Simulation summary

Task: estimate the BEEF-vdW result for AtI₇Pb₄ (Cm).
Answer: mixing enthalpy with respect to P63mc PbAt₂ and P63mc PbI₂ 0.161 meV/atom